Simulation summary

4H-SnS2 | PBE (remark: doubtful) | directional harmonic mean hole mass ⟨1/m_h*⟩⁻¹ 0.563 m₀
ordered Ge0.25Si0.75O2 (space group C2/m, No. 12), +1.5% (100) biaxial strain, out-of-plane dimension fixed | LDA | directional harmonic mean hole mass ⟨1/m_h*⟩⁻¹ 1.281 m₀
Ba2ZrTiO6 (space group P4/mmm, No. 123), [100]–[001] shear strain: +3.6% | PBE | directional harmonic mean hole mass ⟨1/m_h*⟩⁻¹ 1.198 m₀
Sc2TaNbO8 (space group P2), -2.4% uniaxial strain along [100] | PBEsol | directional harmonic mean hole mass ⟨1/m_h*⟩⁻¹ 1.387 m₀ | ΔE vs. the undeformed cell 3.270 meV per atom | uniaxial stress σ (positive in tension) -3.525 GPa